Calculated properties

According to DFT-LDA, tetragonal TiNi₄ (I4/m) has a cell volume per atom of 10.7 Å3/atom.

At the vdW-DF-cx level, orthorhombic RbNaCdTe₂ (Cccm) shows a cell volume per atom of 35.4 Å3/atom.

At the SevenNet-l3i5 (machine-learned potential) level, tetragonal RhPd₅ (P4/mmm) shows a cell volume per atom of 15.2 Å3/atom.

At the DFT (PBEsol) level, orthorhombic Ti₂TaMoCo₁₂ (Fmm2) shows a cell volume per atom of 11.3 Å3/atom.